DFT results

1. Si(111) with one F bonded to every outermost Si atom, etch step (*Si)3SiF + H2O(g) + H2O(g) → (*Si)3Si(OH) + HF(g) + H2O(g) (H2O replacing F, with a second H2O as the proton's relay), 1.15 nm² cell: RPBE//r2SCAN+rVV10 (remark: r2SCAN+rVV10 missed its lab check on barriers) barrier height measured from the adsorbed state 0.36 eV, ETS relative to the separated reactants 0.54 eV, reverse activation energy from the adsorbed products 0.23 eV, overall barrier including desorption (largest rise from any state to a later one) 0.54 eV
2. hydroxylated (101) face of α-cristobalite (SiO2) bearing 4.9 Q³ silanols per nm², etch step (*O)2GeF2 + HF(g) → (*O)GeF3 + *OH (HF breaking the Ge-O back bond; once the site has reacted with 1 HF; Ge in place of the reacting Si atom), 1.63 nm² cell: HSE06-D3(BJ)//r2SCAN+rVV10 with a ωB97M-V cluster correction (remark: r2SCAN+rVV10 missed its lab check on barriers) barrier height ΔE‡ above the adsorbed pre-reaction complex 0.95 eV, ETS (relative to separated reactants) 0.35 eV, energy barrier for the reverse reaction 0.57 eV